Calculated properties

When Ge3 Si1 Ti2 V6 in C2 is calculated with DFT-PBEsol, the formation energy is -0.38 eV/atom.

When Au1 Cu3 Mg6 in Amm2 is calculated with DFT-PBEsol, the formation energy is -0.17 eV/atom.

When Al2 Fe1 Zr6 in P-62m is calculated with DFT (LDA) (remark: doubtful: it includes the strain energy of another functional's geometry), the formation energy is -0.32 eV/atom.

We ran DFT-r2SCAN on Cd1 Pb3 S1 Se3 in Imm2 (Imm2-ordered, unlike-pair fraction 50%) and found that its formation energy is -0.64 eV/atom.

When Ca1 I6 In1 Pb1 Tl1 in R3 is calculated with DFT-HSE06, the formation energy is -1.06 eV/atom.

We ran WC on Al1 As1 Bi3 Ga3 in Pmm2 (remark: doubtful: it includes the strain energy of another functional's geometry) and found that its formation energy is -0.03 eV/atom.

We ran SevenNet-l3i5 (machine-learned potential) on F1 Hg1 in P63mc (remark: doubtful: it includes the strain energy of another functional's geometry) and found that its formation energy is -0.93 eV/atom. In experiments on Hg2F2 (tetragonal, I4/mmm), the formation enthalpy is -492 kJ/mol, or -1.27 eV/atom (298 K).

We ran DFT-HSE06 on Ag1 Al4 Cu1 in C2/m (remark: doubtful: it includes the strain energy of another functional's geometry) and found that its formation energy is -0.01 eV/atom.